First-principles data

r2SCAN+rVV10 gives AgHg2InTe4 (I-42m) a density of 6.91 g/cm³, an energy above competing phases of 3 meV/atom, a cohesive energy of 2.41 eV/atom and a states at Fermi level of 0.00 per eV per atom.